MoS2 monolayer after addition of O at an areal density of 11.5 per square nanometre, recoil ejection of SO2 from the surface, single trajectory, 2.747 eV kick to the whole SO2 group along the outward normal (2 S-O surface bonds, S 3.55 Å below the topmost atom), 1.40 nm² cell at 0 K, fragment taken as the kicked atoms with the ligands they carried, less any lost on the way / r2SCAN molecular dynamics (remark: may be off, as the trajectory didn't conserve energy well) / total on-site magnetic moment of the departing fragment's atoms at 377.03 fs: 0.00 Bohr magnetons
fluorinated monoclinic HfO2(001), with 7.6 bridging F per nm², then modified (O replaced by 2 F: 0.9 per nm²), recoil ejection of HfF from the surface, kick along the outward normal to the group HfF as a whole, which has 3 Hf-O and 3 Hf-F bonds to the surface and whose Hf lies 1.70 Å below the highest atom, 1.06 nm² cell at 0 K, one trajectory after a recoil of 16.03 eV, the departing fragment being the kicked atoms with any ligands that hung on them, less any that have broken away / r2SCAN molecular dynamics (remark: may be off, as the trajectory didn't conserve energy well) / total on-site magnetic moment of the departing fragment's atoms at 341.86 fs: 0.00 Bohr magnetons / total on-site magnetic moment of the departing fragment's atoms at 380.86 fs: 0.00 Bohr magnetons